WSi₃C₄ (P3m1, trigonal) was studied in r2SCAN (remark: doubtful: the average over energy may be far from the value at the Fermi level itself, and can even change the other way), where its D(E) averaged from about 0.4 eV below to about 0.4 eV above E_F equals 0.178 states/eV per atom.

Co₄RuSi₁₀ (I4/mmm, tetragonal) (-1% biaxial strain in the (001) plane) was studied in PET-OMat-S (machine-learned potential), where its mean atomic volume equals 13.2 Å3/atom.

NbAs (I4₁md, tetragonal) was studied in optB88-vdW, where its Hill shear modulus equals 80.04 GPa, its Young's modulus (Voigt–Reuss–Hill average) equals 205.0 GPa, its elastic modulus C11 equals 258.8 GPa, its elastic modulus C12 equals 130.1 GPa, its elastic modulus C13 equals 106.9 GPa and its elastic modulus C33 equals 209.7 GPa.

Within PBEsol, Al₂ZnGeO₆ (I4/m, tetragonal) is found to have a mean atomic volume of 10.7 Å3/atom.

Within PBEsol, GaCu₃N (Pm-3m, cubic) is found to have a D(E) averaged from about 0.2 eV below to about 0.2 eV above E_F of 0.371 states/eV per atom.

Within MACE-MPA-0 (machine-learned potential), Tl₂CO₃ (P6₃/mcm, hexagonal) is found to have a mean atomic volume of 17.7 Å3/atom.

Within PBE+D3, Al₂GaLuO₆ (R3, rhombohedral) (-1.2% biaxial strain in the (10-10) plane) (remark: doubtful) is found to have a hole effective mass m_h* harmonically averaged over directions of 3.040 m0.

InCsClBr (P4mm, tetragonal) was studied in MACE-MPA-0 (machine-learned potential), where its E_form equals -1.36 eV per atom.